Computed values

Task: estimate the PET-MAD-S 1.6+D3(BJ) (machine-learned potential) result for Ga4Te2SeS [Pm].
Answer: volume 26.6 Å^3/atom

Q: What does DFT-PBEsol give for Co1 Ni2 Si5 V1 [Imm2]?
A: The volume is 12.9 Å^3/atom.

Task: estimate the MACE-MPA-0 (machine-learned potential) result for Pb6 S2 Se3 Te1 [Cm].
Answer: volume 30.1 Å^3/atom

Task: estimate the DFT (r2SCAN) result for Cu2 S1 Se1 Te1 Zr1 [C2/m].
Answer: volume 22.9 Å^3/atom

Q: What does DFT-PBEsol give for Al4 Ca1 Pt1 [Cmcm]?
A: The volume is 18.5 Å^3/atom.

Q: What does hybrid DFT (HSE06) give for YPS [P4/nmm]?
A: The volume is 19.1 Å^3/atom.

Task: estimate the PET-MAD-S 1.6+D3(BJ) (machine-learned potential) result for Ag1 In1 Se1 Te1 [I2₁2₁2₁].
Answer: volume 30.3 Å^3/atom

Q: What does hybrid DFT (HSE06) give for Ag1 Cl4 Cs2 Li1 [P4mm]?
A: The volume is 30.9 Å^3/atom.

Q: What does OFR2 give for Cd2 Cu3 Mg1 Y3 [Amm2]?
A: The volume is 20.3 Å^3/atom.

Q: What does hybrid DFT (HSE06) give for Fr2AsOF5 [I4mm]?
A: The volume is 22.6 Å^3/atom.

Q: What does DFT-PBEsol give for Br2 Cl2 Li2 Mn1 [Pmm2]?
A: The volume is 21.0 Å^3/atom.

Task: estimate the PET-OMat-S (machine-learned potential) result for Co3 Pd9 V8 [Cm].
Answer: volume 13.8 Å^3/atom